HSE06+D3 run on C₂H₅O₃Re in P2₁/c finished: calculated direct band gap = 5.172 eV